DFT results

We ran PET-OMat-S (machine-learned potential) on HfTi3O8 (space group C2/m) (+3.6% biaxial strain parallel to (001), zero out-of-plane strain) and found that its elastic strain energy is 42.26 meV per atom and its average in-plane stress (σxx + σyy)/2 (tensile > 0) is 15.70 GPa. We ran PBE on HfSi2O6 (space group C2) (remark: without LO-TO splitting) and found that its highest optical phonon frequency at Γ is 1066 cm^-1. We ran PET-MAD-S 1.6 (machine-learned potential) on Nb2GeSn (space group P-6m2) and found that its V/N is 19 Å3/atom. When PbGe7 (space group P3m1) (ε_[1-100] = +2.4%, uniaxial) is calculated with PBEsol, the near-Fermi-level density of states (DOS, window half-width ≈ 0.2 eV) is 0.148 states/eV per atom. We ran SevenNet-0 (machine-learned potential) on Pb2ZrNbO6 (space group P4/mmm) and found that its min. optical phonon freq. at Γ (imag. as negative) is -106.8 cm^-1. We ran MACE-MPA-0+D3(BJ) (machine-learned potential) on BiPTe2 (space group P3m1) (constrained to the BiAsTe2 lattice) and found that its compression modulus is 36 GPa. When CaCdSn2 (space group Amm2) is calculated with PBEsol, the near-Fermi-level density of states (DOS, window half-width ≈ 0.2 eV) is 0.392 states/eV per atom and the average band velocity magnitude at EF is 6.888 10⁵ m/s. We ran PBE on TaSiC2 (space group P63mc) (remark: without LO-TO splitting) and found that its highest optical phonon frequency at Γ is 692 cm^-1.